Computed values

tetragonal Pb5S2SeTe2 (space group I4mm, tetragonal), +3% biaxial strain parallel to (110); r2SCAN meta-GGA (remark: doubtful); hole effective mass (harmonic mean over directions): 0.405 m₀
Sc2InS (space group R3m), +3.38% shear strain between [0001] and [1-100]; N12; DOS within ~0.2 eV of E_F: 0.557 states/eV per atom; mean magnitude of the group velocity on the Fermi surface: 3.475 10⁵ m/s; strain energy E_s: 4.207 meV/atom; shearing stress: 1.998 GPa
Ti6In2C (space group Fm-3m); MACE-MPA-0 (machine-learned potential); lowest zone-center optical phonon frequency (negative if imaginary): 84.93 1/cm
monoclinic LiRbH2Br2Cl2 (space group C2, monoclinic); HSE06 hybrid DFT; average electron effective mass: 0.44 m₀